Computed values

With HSE, we obtain for a Br_{Se} center in Cu3POSe3 [Cm] (site 4b at 0.03 0.26 0.84) a charge-state transition level (+/-) referenced to the VBM of 0.20 eV and a charge-state transition level (+/-) under the CBM of 1.07 eV.
Calculations on W on Ta's site in ZnTa2O6 [P42/mnm] (in the growth that favours it most) with r²SCAN with HSE06 band edges yield a defect formation enthalpy with the Fermi energy at midgap of -0.52 eV.
With r²SCAN, we obtain for the 197Au Mössbauer resonance in Pt2AuTe3 [P-3m1] a quadrupole splitting (QS) at the Au site of -0.43 mm/s, an EFG tensor eigenvalue V_zz for Au of -4.01 ×10²¹ V/m² and a η_Q(Au) of 0.00.
With r²SCAN+U, we obtain for Mg2FeIrO6 [R3] a √⟨u²⟩ per Cartesian component for Mg at 298 K of 0.072 Å, a √⟨u²⟩ per Cartesian component for Fe at 298 K of 0.065 Å, a √⟨u²⟩ per Cartesian component for Ir at 298 K of 0.051 Å and a √⟨u²⟩ per Cartesian component for O at 298 K of 0.072 Å.
Calculations on MnHfSnO6 [P42nm] with r²SCAN+SOC yield a Mn orbital moment for magnetization along the c axis of -0.016 μ_B.
With HSE06+SOC, we obtain for n-type conduction in LaInF6 [Fm-3m] a Seebeck coefficient at 900 K and a carrier concentration of 1e+18 cm⁻³ of -589 μV K⁻¹, a Seebeck coefficient at 900 K and a carrier concentration of 1e+19 cm⁻³ of -391 μV K⁻¹, a Seebeck coefficient at 900 K and a carrier concentration of 1e+20 cm⁻³ of -202 μV K⁻¹ and a Seebeck coefficient at 900 K and a carrier concentration of 1e+21 cm⁻³ of -66 μV K⁻¹.
Calculations on Nb12AuAl3 [Pmmm] with r²SCAN yield an EFG tensor eigenvalue V_zz for Au of 4.87 ×10²¹ V/m², a η_Q(Au) of 0.42, an Au quadrupolar coupling magnitude of 64.4 MHz and a max. NQR freq. (Au) of 33.1 MHz.
Calculations on Fd-3m Si(111) on Fd-3m C(111) with r²SCAN+rVV10 with HSE06 band edges yield a hole barrier from Si into C of 1.04 eV and an electron barrier from C into Si of -3.14 eV. In experiments on C on Si, the Schottky barrier for holes is 0.45 eV (298 K, mechanically exfoliated graphene contact, p-type Si, approximate) and the Schottky barrier for electrons is 0.54 eV (n-type Si, graphite contact, approximate).
With r²SCAN, we obtain for LiAuS [Fddd] an Au quadrupolar coupling magnitude of 641 MHz and a max. NQR freq. (Au) of 324 MHz.
With r²SCAN+SOC, we obtain for holes in Pd2Sb [Cmc21] (remark: The undoped crystal's own electrons and holes change the coefficient by 10 μV/K or more up to 10²¹ per cm³ at 300 K, up to 10²¹ at 600 K and up to 10²¹ at 900 K, and the second set's often at heavier doping and lower temperature too. Those values, of which some even have their sign reversed, hang on the overlap, and on giving electrons and holes the same relaxation time. HSE06 gives these bands no gap) a Seebeck coefficient at 300 K and a carrier concentration of 1e+18 cm⁻³ of -1 μV K⁻¹ and a Seebeck coefficient at 300 K and a carrier concentration of 1e+19 cm⁻³ of -1 μV K⁻¹.
With r²SCAN with HSE06 band edges, we obtain for a V_{O} center in t-lanthanum niobate a charge-state transition level (-/2-) under the CBM of 0.51 eV.
With r²SCAN with HSE06 band edges, we obtain for a Zn_{i} center in K2Zn(H2P2O7)2·2H2O [P-1] (remark: further charges may be stable) a no-phonon line energy for hole trapping by the defect in charge state +1 of 3.59 eV, a reorganization energy for hole capture by the q = +1 defect of 1.90 eV, a peak photon energy emitted if hole capture by the +1 charge state is radiative of 1.69 eV and an emission linewidth at 300 K for hole capture by the +1 charge state of 0.93 eV.